Calculated properties

We ran r²SCAN+rVV10 on H2O adsorbed on a full inhibitor layer of butanal (bound by butanal → C4H7O* + ½ H2; 5.6 per nm²) on clean (100) surface of TiN (1.78 nm² cell) (remark: includes a rearrangement of the surface) and found that its shortest distance from the molecule's O to the surface's Ti is 2.14 Å, its shortest distance from the molecule's H to the surface's O is 1.61 Å, its elongation of the molecule's most stretched O-H bond on adsorption is 5 % and its net Bader charge of the adsorbed molecule is -0.02 e.